Computed values

crystal & space group & system & method & remark & result \\
\hline
clean ($\bar{1}$11) face of HfO$_{2}$ in the monoclinic phase & - & F atom (bonded to Si; F-Si 1.63 Å) of intact adsorbed SiF4, coverage = 0.76/nm2 & r2SCAN+rVV10 & at best metastable, as a reacted form is lower & height above the topmost non-hydrogen atom of the adsorbate-free surface 1.4 Å \\
AlN(0001), with three F for every four top Al atoms & - & C atom (bonded to 3 H and Ga, and to Al of the surface; C-Ga 2.00 Å, C-surface Al 2.13 Å) of intact adsorbed GaMe3, coverage 1.00 per nm² & r2SCAN+rVV10 & the slab has an unscreened polarization field; at best metastable, as a reacted form is lower; a bond of the surface opens & shortest C-H bond distance 1.10 Å; maximum C–H bond length 1.11 Å; height above the topmost non-hydrogen atom of the adsorbate-free surface 0.4 Å \\
W substituting for Co at the Σ3 (112)[1-10] symmetric tilt grain boundary in fluorite CoSi2 & - & one solute atom per 1.04 nm² & DFT-r2SCAN & not checked against measurements; the fracture surfaces are metastable; a lower, rearranged form isn't counted; may not be fully relaxed; the host has moments that may be an artifact & Rice-Wang change in work of separation per solute atom, solute at its most stable site on either fracture surface (negative if embrittling) -0.56 eV; solute-induced change in work of separation, with the solute at its most stable site on either fracture surface -0.09 J/m^2; free-surface segregation energy from its most stable form, off the lattice sites beside an empty Co site, in bulk CoSi2 (negative if bound) (solute at its most stable site on either fracture surface) -1.78 eV \\
Zr-substituted GaN (P63mc, Ga-site dopant fraction 6.25%, dopant concentration 2.7×10²¹ cm⁻³) & - & periodically repeated neutral dopants, lattice constants fixed at the undoped r2SCAN values, no SOC & TASK on r2SCAN geometries & the same calculation in HSE06 missed its lab check; dopant states pin the Fermi level, so the carrier count is an estimate & E$_{F}$ relative to the VB edge 4.527 eV; absorption-edge blueshift 1.766 eV \\
homogeneous gas reaction in which IrH(PF$_{3}$)$_{3}$ oxidatively adds CH$_{3}$OH to afford IrH$_{2}$(CH$_{3}$O)(PF$_{3}$)$_{3}$ & - & - & transition-state theory with Eckart tunneling on r2SCAN-D4//ωB97X-D3(BJ) & the same calculation in ωB97M-V missed its lab check on rates; in ωB97M-V at 300 °C it's limited by the product's own Gibbs energy, so only an upper bound; a species has a lower, rearranged form; needs a change of spin, so may be far slower; may be far slower at low pressure; a path in another spin may be far faster; strong spin-orbit coupling is left out; a species is a high-lying triplet, not what would really form & base-10 logarithm of the bimolecular rate constant in cm³ molecule⁻¹ s⁻¹ for the singlet path at 100 °C in the high-pressure limit -43.3; base-10 logarithm of the bimolecular rate constant in cm³ molecule⁻¹ s⁻¹ for the singlet path at 200 °C in the high-pressure limit -37.0; base-10 logarithm of the bimolecular rate constant in cm³ molecule⁻¹ s⁻¹ for the singlet path at 300 °C in the high-pressure limit -32.8; base-10 logarithm of the bimolecular rate constant in cm³ molecule⁻¹ s⁻¹ for the singlet path at 400 °C in the high-pressure limit -29.9 \\
O-site F dopant in a-In$_{2}$O$_{3}$ & - & on a fourfold-coordinated O site with In neighbors at 2.06, 2.13, 2.21 and 2.44 Å in the defect-free host & DFT-HSE06 & a learned potential made the glass; not checked against measurements; one site in one model & Fermi level, counted upwards from the conduction band minimum, at which the ion takes two electrons and parts into a neutral O vacancy and a distant ion (charge +1) 0.53 eV \\
near-interface Al vacancy in Al$_{2}$O$_{3}$/Al$_{0.25}$Ga$_{0.75}$N(0001) & - & depth 0.8 Å in Al$_{0.25}$Ga$_{0.75}$N, interface 1 = Ga-polar (0001) Al$_{0.25}$Ga$_{0.75}$N meeting Al$_{2}$O$_{3}$, 3 N + 1 O nearest neighbours & DFT-HSE06 & one site in one model; includes a wider rearrangement of the stack; not converged with the cell's size; this method missed its lab check; includes rebonding & mass-weighted distortion ΔQ (+1/-1) 18.6 amu^½ Å \\
tetragonal rutile tin(IV) oxide & - & nearest-neighbor Al$_\text{Sn}$–Zn$_\text{Sn}$ pair, charge -2, spin 1/2, about Cs symmetry, nucleus: Sn with 6 O at 2.02 to 2.09 Å, 4.8 Å from the atom with the most spin & DD-PBE0 on HSE06 geometries & the isotropic part lacks core polarization & Fermi contact term of the ¹¹⁹Sn hyperfine interaction 16.0 MHz; axial component b of the tin-119 hyperfine tensor (A∥ = A$_{iso}$ + 2b) 0.42 MHz \\
aluminium antimonide & F$\bar{4}$3m & struck Al lattice atom, E$_{PKA}$ = 20.6 eV, one run, T = 0 K, 144 atoms, CN = 4 (Sb), initial velocity along [-1 0.15 0.55], 46° off the PKA→bonded neighbor vector, impact parameter b = 1.2 Å to Sb 5.0 Å ahead & DFT-r2SCAN & not checked against measurements & stored energy of the relaxed damage 4.64 eV \\
reaction MoHCp(CO)3* → MoHCp(CO)2* + CO* on Mo(110) precovered with 11.4 O per nm² & - & in-plane cell area 1.75 nm² & harmonic transition-state theory on optB88-vdW//rev-vdW-DF2 & the same calculation in rev-vdW-DF2 missed its lab check on clean surfaces' barriers; a bond is so stretched that an adsorbate may be little more than its pieces; it may split as it lands; the layer has a lower arrangement that the search missed; may be too fast, as any rise to the separated fragments isn't counted & log10 k$_{fwd}$ (s⁻¹) at 200 °C 7.3; log10 k$_{fwd}$ (s⁻¹) at 300 °C 8.2; log10 k$_{fwd}$ (s⁻¹) at 400 °C 8.8 \\
disilicon dinitride oxide & Cmc2$_{1}$ & point defect Cr$_\text{Si}$, charge -1, spin 3/2, about C1 symmetry, nucleus: Si with 1 O at 1.64 Å and 3 N at 1.69 to 1.74 Å, 2.99 Å from the atom with the most spin & DFT-HSE06 & the isotropic part lacks core polarization & isotropic HFCC of ²⁹Si -8.71 MHz; ²⁹Si dipolar hyperfine coupling T (A∥ = a$_{iso}$ + 2T) -0.72 MHz \\
OsAl & Pm$\bar{3}$m & Sn diffusion via vacancies, substitutional on the Os site, paired with V_Os & PBEsol on r2SCAN geometries & not checked against measurements & solute–vacancy binding enthalpy at 0 K (positive when the pair is bound) 0.24 eV \\
amorphous 5:1:6 indium-gallium-zinc oxide & - & In atom (bonded to 6 O; to 5 O without the defect; 3.78 Å from the defect) at an O vacancy with one H 2.5 Å away (charge -1; as H on metal; the missing O was bonded to 3 In; the metals nearest to the vacant site are In at 1.9 Å, In at 2.2 Å, In at 2.4 Å, In at 2.5 Å and Ga at 3.6 Å) & HSE06 on r2SCAN geometries & such values missed their lab check, which had only other elements; a learned potential made the glass; it may ionize in a larger cell; metals trap two of the electrons, and in HSE06 such forms are almost never as stable as charge +1; includes a lasting rearrangement of the glass & indium-115 quadrupolar coupling C_Q -134 MHz \\
additional tin atom in the amorphous La$_{2}$O$_{3}$ matrix & - & net charge +1, mean of per-cell minimum-energy sites & DFT-r2SCAN & this method missed its lab check; a learned potential made the glass; charge or spin leaves the guest in some cells & nearest-neighbour distance from Sn 2.07 Å \\
amorphous In-Ga-Zn oxide (In:Ga:Zn = 1:3:2) & - & O atom (bonded to 1 In and 2 Ga at 1.84 to 2.22 Å), defect-free, quenched sample 8 & HSE06 on r2SCAN geometries & such values missed their lab check; a learned potential made the glass & ¹⁷O NMR quadrupolar coupling parameter C_Q 4.39 MHz \\
bare β-Ga2O3(010) & - & reaction TiCl4 → TiCl3* + Cl* (dissociative adsorption), 1.37 nm² cell & r2SCAN+rVV10 & not checked against measurements; other bonds change too & overall reaction energy, from the separated reactants to the product -3.92 eV \\
zincblende gallium monoarsenide & - & nearest-neighbor N$_\text{As}$–Si$_\text{As}$ pair, charge -1, Cs symmetry, local vibrational mode: the 5th highest of 6, mainly a stretch of Ga-Si & DFT-r2SCAN & - & proportion of the vibrational mode's kinetic energy localised on the silicon of the defect 0.77; kinetic energy distribution (KED) fraction for one gallium atom 2.41 Å from the defect's silicon 0.10; fraction of the mode's kinetic energy on a Ga atom 2.37 Å from the defect's Si atom (larger fraction of 2 such atoms) 0.05; fraction of the mode's kinetic energy on a Ga atom 2.37 Å from the defect's Si atom (smaller fraction of 2 such atoms) 0.05; angular deviation from ⟨111⟩ of the motion of the silicon atom in the defect 23 ° \\
amorphous 3:1:1 indium-gallium-zinc oxide & - & O atom (bonded to 3 In; 3.07 Å from the defect) at an O vacancy holding one H (charge -1; as H on metal; the missing O was bonded to 2 In and 1 Ga; nearest metals In at 2.0 Å, Ga at 2.2 Å, In at 2.3 Å, In at 3.4 Å and Ga at 3.6 Å) & HSE06 on r2SCAN geometries & such values missed their lab check; a learned potential made the glass; metals trap two of the electrons, and in HSE06 such forms are almost never as stable as charge +1 & ¹⁷O NMR quadrupolar coupling parameter C_Q 4.68 MHz \\
amorphous In-Ga-O with In:Ga = 1:2 & - & O atom (bonded to 2 In and 1 Ga; 3.34 Å from the defect) at interstitial H (charge +1; as a hydroxyl; nearest metals In at 2.5 Å, In at 2.5 Å, In at 2.7 Å, Ga at 2.7 Å and Ga at 2.7 Å) & LAK on r2SCAN geometries & such values missed their lab check; a learned potential made the glass & ¹⁷O NMR quadrupolar coupling parameter C_Q 5.21 MHz \\
diamond cubic Si & Fd-3m & Zn on Si's site next to interstitial Co, charge 0, spin 1/2, about Cs symmetry, nucleus: Co with 1 Zn at 2.40 Å and 9 Si at 2.46 to 2.84 Å, part of the defect and with the most spin & DD-PBE0 on HSE06 geometries & the ground state is unsure; may be spin-contaminated & ∫(ρ↑ − ρ↓) dV over the atom's Voronoi cell 1.388 electrons \\
diffusion of the pair of substitutional W and a vacancy on Al sites along the Σ5 (310)[001] symmetric tilt grain boundary in L12 Al3Sc & - & - & DFT-r2SCAN & not checked against measurements & defect segregation energy with respect to bulk Al$_{3}$Sc (negative = bound) -2.57 eV \\
amorphous In-Ga-Zn oxide (In:Ga:Zn = 1:4:1) & - & O atom (bonded to 3 Ga; 2.36 Å from the defect) at an O vacancy holding two H (charge +2; as one H on metal and a hydroxyl; the missing O was bonded to 3 Ga and 1 Zn; nearest metals Ga at 1.8 Å, Ga at 2.0 Å, Ga at 2.4 Å, Zn at 2.7 Å and Ga at 3.5 Å) & HSE06 on r2SCAN geometries & such values missed their lab check; a learned potential made the glass & ¹⁷O NMR quadrupolar coupling parameter C_Q 6.57 MHz \\
zirconium(IV) silicate & I4$_{1}$/amd & point defect Al$_\text{Si}$, q = +1, S = 1, approximate C2 symmetry & r2SCAN on HSE06 geometries & a lower, rearranged state exists & total aluminum spin population -0.01 electrons; total oxygen spin population 2.08 electrons; total silicon spin population -0.01 electrons; total zirconium spin population -0.05 electrons \\
clean InP(001)-2×4 with mixed dimers & - & reaction NH3(g) → NH2* + H* (dissociative adsorption; NH2 goes to the In atom and H to the P atom) at the two atoms of one dimer (bare In and bare P), 2.77 nm² cell & r2SCAN+rVV10 & this method missed its lab check on barriers & E$_{act}$ (adsorbed reactants → TS) 1.40 eV; ΔE$_{TS}$ (vs. separated reactants) 0.53 eV; reverse activation energy 0.64 eV \\
solid Cu(C10H12NO)2 (C10H12NO has SMILES CC(C)N=c1cccccc1[O-]) & - & molecular crystal, P41212, Z = 4 (primitive cell) & r2SCAN+rVV10//rev-vdW-DF2 & the same calculation in rev-vdW-DF2 missed its lab check on differences between like compounds; melting and decomposition are ignored & log10 VP (Pa, 25 °C) -9.3; log10 VP (Pa, 150 °C) -1.2; log10 VP (Pa, 200 °C) 0.8; log10 VP (Pa, 250 °C) 2.4; T$_{subl}$ at p$_{sat}$ = 1 Torr 513 K \\
reaction Ti(CH3)Cl3* → Ti(CH2)Cl3* + H* on Al-terminated γ-TiAl(110) precovered with 6.6 C2H5 per nm² & - & in-plane cell area 1.37 nm² & harmonic transition-state theory on optB88-vdW//rev-vdW-DF2 & the same calculation in rev-vdW-DF2 missed its lab check on clean surfaces' barriers; the surface itself rearranges; the layer rearranges into a higher form than its reference, and a lower one may exist; may include a further rebuilding of the surface; may be too fast, as any rise to the separated fragments isn't counted & log10(s$_{r}$) at 300 °C, with s$_{r}$ the reactive sticking coefficient without blocking by the layer -23.1 \\
a-InGaZnO$_{4}$ (cooling rate 3 K/ps) & - & O atom (bonded to 3 In and 1 Zn; 2.98 Å from the defect) at an O vacancy with one H 2.9 Å away (charge -1; as H on metal; the missing O was bonded to 3 In; the metals nearest to the vacant site are In at 1.9 Å, In at 1.9 Å, In at 2.0 Å, Zn at 2.9 Å and Ga at 3.5 Å) & LAK on r2SCAN geometries & such values missed their lab check; a learned potential made the glass; metals trap two of the electrons, and in HSE06 such forms are almost never as stable as charge +1; includes a lasting rearrangement of the glass & ¹⁷O NMR quadrupolar coupling parameter C_Q -3.18 MHz \\
amorphous In-Ga-O with In:Ga = 3:1 & - & O atom (bonded to 3 In and 1 Ga; 2.64 Å from the defect) at two interstitial H from a split H2 (charge 0; as one H on metal and a hydroxyl; the metals nearest to either H are In at 1.9 Å, In at 2.4 Å, Ga at 2.4 Å, In at 2.5 Å and In at 2.9 Å) & HSE06 on r2SCAN geometries & such values missed their lab check; a learned potential made the glass & ¹⁷O NMR quadrupolar coupling parameter C_Q -2.81 MHz \\
phosphorus at the coherent interface between copper (111) and bilayer hexagonal BN & - & 0.66 nm² of interface per solute atom, surface cell ratio 1:1, relative rotation 0°, residual BN strain 0.7% / 0.7% & RPBE+D4 & the same calculation in r2SCAN missed its lab check; an idealized interface, with no sites tried inside the BN & Rice-Wang strengthening energy per solute atom (positive = strengthening, negative = embrittling), solute remaining on the Cu surface -0.02 eV \\
cleavage of the B–N bond between B(NH$_{2}$)$_{2}$ and NHB(NH$_{2}$)$_{2}$ by HF and H$_{3}$O⁺ (aq), cluster model of BN & - & extra explicit H2O: 3, etchant: 1 mol/L, preassociated, mechanism: associative & B3LYP-D4/C-PCM & this method missed its lab check; probably overstates the barrier, as another protonated group would leave first & Gibbs free energy rise ΔG (25 °C, between the two barrier-defining points of ωB97M-V) 78.2 kJ/mol \\
gas-phase ion-pair formation e⁻ + Co(CO)(NO)(NCMe) → Co(NO)(NCMe)⁻ + CO⁺ + e⁻ & - & NCMe: acetonitrile & CCSD(T)//ωB97X-D3(BJ) & not checked against measurements; some of this molecule's thresholds have a large triples correction & reaction threshold energy from thermochemistry at 0 K 14.35 eV \\
CF on Ru(0001) with 5.9 preadsorbed I atoms per nm² & - & in-plane cell area 1.02 nm² & optB88-vdW//rev-vdW-DF2 & the same calculation in rev-vdW-DF2 missed its lab check on clean surfaces & E$_{form}$ (ref. CH$_{4}$(g), HF(g), H$_{2}$(g)) 1.49 eV; change in adsorption energy relative to the clean surface (positive = weaker binding) 0.43 eV \\